{"formula": "trigonal Li2ClBr", "sg": "P3m1", "xc": "DFT (PBEsol)", "lowest optical phonon at the zone centre (negative if imaginary) [cm⁻¹]": 56.12}